At the PBEsol level, the O–O complex (OS–OS) in 2H-MoS2 (2H phase, experimental lattice parameters, charge state 0, D3h symmetry) shows a mean distance from O to 3 Mo neighbours (for the other of the defect's two O) of 2.059 Å and a mean distance from O to 3 Mo neighbours (for one of the defect's two O) of 2.059 Å.